Compound; Symmetry; Case; Functional; Remark; Result
GaInNSb(11-20) slab; R3m, No. 160; 7.7 Å thick film; vdW-DF-C09; doubtful: it includes the strain energy of another functional's geometry; surface energy per unit area 0.49 J m-2
IrTi3Si4; Pm, No. 6; bismuth-for-silicon substitution (site 4 of 4), 25% Bi doping; r²SCAN; -; "unit cell dimension a 4.986 Å; b-axis lattice constant 3.746 Å; cell parameter along the c axis 7.174 Å; mean dopant-site bond length (CN = 9) 2.930 Å; relative variation of the volume per atom 15.36 %"